With DFT-HSE06, we obtain for the (110) facet of La3NTeSe in #11 (thickness t = 7.6 Å) a computed band gap of 0.00 eV.

Calculations on the (010) surface of Mg2Ag3In in Cmmm (13.9 Å film) with DFT-PBEsol yield a computed band gap of 0.00 eV.

With DFT-HSE06, we obtain for In5LiS4Se4 in #111 a computed band gap of 2.17 eV.

With DFT-r2SCAN, we obtain for the (110) facet of Cu4AuY5 in #123 (thickness t = 9.8 Å) a computed band gap of 0.00 eV.

Calculations on the (11-20) facet of YSeF in #194 (thickness t = 7.9 Å) with HISS yield a computed band gap of 3.50 eV.

With DFT-r2SCAN, we obtain for the (110) surface of AgTeI in C2/m (11.7 Å film) a computed band gap of 0.00 eV.

With DFT-HSE06, we obtain for the (010) facet of Sc5As4Se in #71 (thickness t = 5.4 Å) a computed band gap of 0.00 eV.

Calculations on the (11-20) facet of Ga2In3P2Sb3 in #160 (thickness t = 6.5 Å) with DFT-HSE06 yield a computed band gap of 0.84 eV.

Calculations on SnPb3GeSi in Cm with DFT-PBEsol yield a computed band gap of 0.00 eV.

With DFT-PBEsol, we obtain for the (110) facet of Ni7Pd3 in #12 (thickness t = 10.4 Å) a computed band gap of 0.00 eV.

With DFT-HSE06, we obtain for Ca2Ag in P-62m a computed band gap of 0.00 eV.

Calculations on the (100) facet of Ga3CuGd in #107 (thickness t = 4.1 Å) with DFT-HSE06 yield a computed band gap of 0.00 eV.

Calculations on the (10-11) facet of Pt2CoO6 in #162 (thickness t = 12.0 Å) with HISS (remark: doubtful) yield a computed band gap of 0.38 eV.

With DFT-r2SCAN, we obtain for a (100) film of LaIrGeN (about 10 Å thick (on the ordered crystal's own axes), with Ru for the outermost Ir) a computed band gap of 0.00 eV.

With TASK, we obtain for the (11-20) facet of RhKF6 in #166 (thickness t = 3.8 Å) a computed band gap of 0.00 eV.

Calculations on Ag2CaSi2 in #69 with HISS yield a computed band gap of 0.00 eV.